Computed values

r2SCAN run on amorphous InGaZnO4 (cooled at 270 K/ps), O atom (bonded to 2 In and 1 Ga; to 2 In, 1 Ga and 1 Zn without the defect; 3.29 Å from the defect) at an O vacancy (charge 0; the missing O was bonded to 1 In, 1 Ga and 1 Zn; nearest metals Zn at 1.3 Å, Ga at 2.0 Å, In at 2.4 Å, Ga at 3.2 Å and Ga at 3.5 Å) (remark: such values missed their lab check; a learned potential made the glass) finished: oxygen-17 quadrupolar coupling C_Q = -3.41 MHz, electric-field-gradient (EFG) asymmetry η = 0.58